When the bismuth copper selenide BiCuSe3 [C2/m, #12] is calculated with r2SCAN+rVV10, the reflectivity (450 nm) is 40 %, the reflectivity (550 nm) is 40 %, the reflectivity (633 nm) is 40 % and the reflectivity (650 nm) is 40 %.
We ran r2SCAN on the Pd-Ga-Sn compound Pd3GaSn [P21/m, #11] and found that its reflectivity (450 nm) is 48 %, its reflectivity (550 nm) is 57 %, its reflectivity (633 nm) is 60 % and its reflectivity (650 nm) is 61 %.
When Sc6GeTe3Se2 [C2/m] is calculated with r2SCAN, the reflectivity (450 nm) is 30 %, the reflectivity (550 nm) is 31 %, the reflectivity (633 nm) is 31 % and the reflectivity (650 nm) is 30 %.
We ran r2SCAN on the Ti-Ta-Ir compound TiTa2Ir3 [Cmmm, #65] and found that its reflectivity (450 nm) is 56 %, its reflectivity (550 nm) is 51 %, its reflectivity (633 nm) is 47 % and its reflectivity (650 nm) is 47 %.
When Ac4Ir2Se [R-3m] is calculated with r2SCAN+rVV10, the reflectivity (450 nm) is 38 %, the reflectivity (550 nm) is 30 %, the reflectivity (633 nm) is 48 % and the reflectivity (650 nm) is 50 %.
When the Fe-Ir compound Fe7Ir [P4/mmm, #123] is calculated with r2SCAN, the reflectivity (450 nm) is 50 %, the reflectivity (550 nm) is 55 %, the reflectivity (633 nm) is 57 % and the reflectivity (650 nm) is 57 %.
When Ca8NiAu2 [C2/m] is calculated with r2SCAN, the reflectivity (450 nm) is 63 %, the reflectivity (550 nm) is 67 %, the reflectivity (633 nm) is 69 % and the reflectivity (650 nm) is 69 %.
When the Y-Pt-Ag compound Y4PtAg3 [P4/mmm, #123] is calculated with r2SCAN, the reflectivity (450 nm) is 33 %, the reflectivity (550 nm) is 40 %, the reflectivity (633 nm) is 52 % and the reflectivity (650 nm) is 55 %.
We ran r2SCAN on the strontium aluminum silicide Sr3Al2Si4 [C2/m, #12] and found that its reflectivity (450 nm) is 39 %, its reflectivity (550 nm) is 29 %, its reflectivity (633 nm) is 28 % and its reflectivity (650 nm) is 29 %.
We ran r2SCAN on the Mg-Rh-Ga compound MgRh6Ga5 [Immm, #71] and found that its reflectivity (450 nm) is 47 %, its reflectivity (550 nm) is 47 %, its reflectivity (633 nm) is 47 % and its reflectivity (650 nm) is 47 %.
We ran r2SCAN on Sc4MgRh2Pd [R-3m] and found that its reflectivity (450 nm) is 34 %, its reflectivity (550 nm) is 42 %, its reflectivity (633 nm) is 44 % and its reflectivity (650 nm) is 45 %.
When the Ba-Mg-Al compound BaMg3Al2 [C2/m, #12] is calculated with r2SCAN, the reflectivity (450 nm) is 65 %, the reflectivity (550 nm) is 59 %, the reflectivity (633 nm) is 59 % and the reflectivity (650 nm) is 58 %.
We ran r2SCAN+rVV10 on NaCl-type SnTe and found that its reflectivity (450 nm) is 74 %, its reflectivity (550 nm) is 72 %, its reflectivity (633 nm) is 80 % and its reflectivity (650 nm) is 79 %.
We ran r2SCAN on ordered Zr0.5Ti0.5Fe2 [F-43m, #216] and found that its reflectivity (450 nm) is 53 %, its reflectivity (550 nm) is 64 %, its reflectivity (633 nm) is 61 % and its reflectivity (650 nm) is 62 %.
We ran r2SCAN on Sc [P63/mmc, #194] and found that its reflectivity (450 nm) is 50 %, its reflectivity (550 nm) is 48 %, its reflectivity (633 nm) is 52 % and its reflectivity (650 nm) is 52 %.
When the titanium vanadium carbide Ti2V3C4 [C2/m, #12] is calculated with r2SCAN, the reflectivity (450 nm) is 45 %, the reflectivity (550 nm) is 48 %, the reflectivity (633 nm) is 51 % and the reflectivity (650 nm) is 51 %.
When the Sr-Ir-In compound SrIrIn4 [Cmcm, #63] is calculated with r2SCAN, the reflectivity (450 nm) is 57 %, the reflectivity (550 nm) is 61 %, the reflectivity (633 nm) is 64 % and the reflectivity (650 nm) is 64 %.
When ZrCu4Al [P6/mmm] is calculated with r2SCAN, the reflectivity (450 nm) is 47 %, the reflectivity (550 nm) is 43 %, the reflectivity (633 nm) is 59 % and the reflectivity (650 nm) is 62 %.
We ran r2SCAN on the Sr-La-Pt compound SrLa2Pt2 [P4/mbm, #127] and found that its reflectivity (450 nm) is 38 %, its reflectivity (550 nm) is 44 %, its reflectivity (633 nm) is 55 % and its reflectivity (650 nm) is 56 %.
We ran r2SCAN on Ni8PtSi4B2 [I-42m] and found that its reflectivity (450 nm) is 47 %, its reflectivity (550 nm) is 50 %, its reflectivity (633 nm) is 52 % and its reflectivity (650 nm) is 52 %.
When the Co-Ir compound CoIr3 [R-3m, #166] is calculated with r2SCAN, the reflectivity (450 nm) is 70 %, the reflectivity (550 nm) is 74 %, the reflectivity (633 nm) is 76 % and the reflectivity (650 nm) is 77 %.
When Nb3AuC [Cmcm] is calculated with r2SCAN, the reflectivity (450 nm) is 53 %, the reflectivity (550 nm) is 57 %, the reflectivity (633 nm) is 56 % and the reflectivity (650 nm) is 56 %.
We ran r2SCAN on the lanthanum gold aluminum silicide LaAu4Al8Si [P4mm, #99] and found that its reflectivity (450 nm) is 49 %, its reflectivity (550 nm) is 44 %, its reflectivity (633 nm) is 45 % and its reflectivity (650 nm) is 46 %.
We ran r2SCAN+rVV10 on AuSe2Br [Cm, #8] and found that its reflectivity (450 nm) is 46 %, its reflectivity (550 nm) is 47 %, its reflectivity (633 nm) is 50 % and its reflectivity (650 nm) is 51 %.